According to r2SCAN, a vanadium-on-Hf substitution in monoclinic hafnium dioxide (overall spin moment 1 μB when the defect charge is 0, 2 μB when it is -1) (remark: such barriers missed their lab check, and real ones can be far lower) has a Marcus barrier for conduction-band electron capture by the 0 charge state of 0.59 eV. According to HSE06, a pair made of a single vacancy and Cl at an interstitial site (V_Si–Cl_i) in elemental silicon (Si) (overall spin moment 1 μB when the defect charge is +2, 0 μB when it is +1) (remark: may be a broken-symmetry spin state; other motions may carry the capture; such barriers missed their lab check, and real ones can be far lower) has a Marcus barrier for conduction-band electron capture by the +2 charge state of 2.42 eV. At the HSE06 level, Se on C's site in 4H-SiC (P63mc) (on the hexagonal site of C, net spin 1 μB at charge +1 and 0 μB at charge 0) (remark: such barriers missed their lab check, and real ones can be far lower) shows a Marcus barrier for conduction-band electron capture by the +1 charge state of 0.00 eV and a classical hole trapping barrier from configuration-coordinate potential energy curves, defect charge 0 before capture of 2.23 eV. At the HSE06 level, C at an interstitial site (C_i) in corundum (aluminium oxide) (overall spin moment 1 μB when the defect charge is +3, 0 μB when it is +2) (remark: the same atoms are lower as another defect; such barriers missed their lab check, and real ones can be far lower) shows a Marcus barrier for conduction-band electron capture by the +3 charge state of 0.99 eV, a classical hole trapping barrier from configuration-coordinate potential energy curves, defect charge +2 before capture of 0.00 eV and a hole capture barrier from Marcus theory (initial charge state +2) of 0.00 eV.